DFT results

We ran r2SCAN molecular dynamics on the recoil ejection of SiF from the surface of Si(111) with singly terminated top-layer atoms (7.8 per nm² carrying F instead of H, any others keeping H) (T = 0 K, supercell area 1.15 nm², one trajectory following a 7.607 eV outward normal recoil of the whole SiF species, with its Si atom 1.61 Å deeper than the topmost atom and 3 Si–Si bonds to the surface) and found that its pull-back force on SiF at 114.76 fs is 0.27 eV/Å.